Simulation summary

## C on Ga's site with added H near the interface of Al2O3 on GaN(0001), depth 1.3 Å in the GaN, Ga-polar (0001) face against Al2O3, interface 1
r²SCAN results
remark: one site in one model; the passivant doesn't stay bonded at the defect; its depth differs with its charge; not checked against measurements
binding energy (positive if bound) relative to a free H atom (Fermi level at the VBM of GaN): 4.30 eV
binding energy (positive if bound) relative to a free H atom (Fermi level at mid-gap of GaN): 3.12 eV

## regular Ge-Ge bond plus added hydrogen in the near-interface region of GeO2-covered Ge(001) (model 2), in the germanium, 0.0 Å away from interface 1
HISS results
remark: one site in one model; not checked against measurements
binding energy (positive if bound) relative to a free H atom (charge 0 before and after): 0.82 eV

## P_Si + H near the HfO2/SiO2/Si0.75Ge0.25(001) interface, Si0.75Ge0.25 pseudomorphically strained to Si, depth 7.3 Å in Si0.75Ge0.25 from interface 1, upper Si0.75Ge0.25(001)/SiO2 interface
HSE results
remark: one site in one model; the passivant doesn't stay bonded at the defect; its depth differs with its charge; not checked against measurements
binding energy (positive if bound) relative to a free H atom (Fermi level at mid-gap of Si0.75Ge0.25): 1.14 eV
binding energy (positive if bound) relative to a free H atom (Fermi level at the CBM of Si0.75Ge0.25): 1.59 eV

## C on Si's site with added H near the interface of nitrided SiO2 on 4H-SiC(11-20), 6.8 Å into the 4H-SiC from interface 1
HSE results
remark: one site in one model; not checked against measurements
binding energy (positive if bound) relative to a free H atom (Fermi level at the CBM of 4H-SiC): 2.00 eV